Calculated properties

## amorphous HfO2 with a surface OH density of 6.7 nm⁻², Si atom (in C2H6ClSi; bonded to 2 C and Cl, and to O of the surface) of reacted SiMe2Cl2 (split into C2H6ClSi (on O) and Cl (on Hf)), adsorption density 0.84 nm⁻²
PBEsol ΔSCF on r²SCAN+rVV10 geometries results
remark: not checked against measurements; one small patch, and a learned potential made the glass; other products may be lower
core-level Si 2p3/2 binding-energy shift (relative to Si bonded to 2 C and 2 Cl in gaseous SiMe2Cl2): -1.92 eV